{"compound": "F4NO3RbTe", "space_group": "P-1", "method": "r²SCAN", "avg. Bader charge (Rb) [e]": 0.94, "avg. Bader charge (N) [e]": 0.90, "avg. Bader charge (Te) [e]": 2.73, "avg. Bader charge (O) [e]": -0.56, "avg. Bader charge (F) [e]": -0.72}
{"compound": "HSi3Y5", "space_group": "P6_3/mcm", "method": "r²SCAN", "avg. Bader charge (Y) [e]": 1.52, "avg. Bader charge (Si) [e]": -2.28, "avg. Bader charge (H) [e]": -0.77}
{"compound": "Pd2Sb3Sr3", "space_group": "Cmcm", "method": "r²SCAN+rVV10", "avg. Bader charge (Sr) [e]": 1.36, "avg. Bader charge (Pd) [e]": -0.80, "avg. Bader charge (Sb) [e]": -0.83}
{"compound": "C9H20Cl4N4O2Si", "space_group": "P2_1", "method": "r²SCAN+rVV10", "avg. Bader charge (N) [e]": -0.85, "avg. Bader charge (H) [e]": 0.09, "avg. Bader charge (Si) [e]": 3.08, "avg. Bader charge (C) [e]": 0.31, "avg. Bader charge (O) [e]": -1.39, "avg. Bader charge (Cl) [e]": -0.34}
{"compound": "As2MnO2Sr2Zn2", "space_group": "I4/mmm", "method": "r²SCAN", "avg. Bader charge (Sr) [e]": 1.52, "avg. Bader charge (Mn) [e]": 1.38, "avg. Bader charge (Zn) [e]": 0.47, "avg. Bader charge (As) [e]": -1.24, "avg. Bader charge (O) [e]": -1.45}
{"compound": "C34H24N6O10Zn2", "space_group": "P-1", "method": "r²SCAN+rVV10", "avg. Bader charge (N) [e]": -1.32, "avg. Bader charge (H) [e]": 0.18, "avg. Bader charge (Zn) [e]": 1.38, "avg. Bader charge (C) [e]": 0.39, "avg. Bader charge (O) [e]": -1.26}
{"compound": "Co2S6Ta9", "space_group": "P-62m", "method": "r²SCAN", "avg. Bader charge (Co) [e]": -1.42, "avg. Bader charge (Ta) [e]": 1.10, "avg. Bader charge (S) [e]": -1.17}
{"compound": "BiLa5Te5", "space_group": "C2/m", "method": "r²SCAN+rVV10", "avg. Bader charge (La) [e]": 1.61, "avg. Bader charge (Bi) [e]": -1.62, "avg. Bader charge (Te) [e]": -1.28}
{"compound": "AsRh2Sb", "space_group": "Pmn2_1", "method": "r²SCAN", "avg. Bader charge (Rh) [e]": -0.28, "avg. Bader charge (Sb) [e]": 0.52, "avg. Bader charge (As) [e]": 0.04}
{"compound": "Cu2F8Ti", "space_group": "C2/m", "method": "r²SCAN+U", "avg. Bader charge (Cu) [e]": 1.48, "avg. Bader charge (Ti) [e]": 2.60, "avg. Bader charge (F) [e]": -0.70}
{"compound": "Au3In2Zn2", "space_group": "C2/m", "method": "r²SCAN", "avg. Bader charge (Au) [e]": -0.78, "avg. Bader charge (Zn) [e]": 0.53, "avg. Bader charge (In) [e]": 0.63}
{"compound": "Cu3La2Pt", "space_group": "Fmmm", "method": "r²SCAN", "avg. Bader charge (La) [e]": 1.52, "avg. Bader charge (Pt) [e]": -1.43, "avg. Bader charge (Cu) [e]": -0.54}